Simulation summary

Task: estimate the HSE06 result for NaDySiO4 (space group Pnma) (remark: 4f levels left out).
Answer: calculated energy band gap 6.02 eV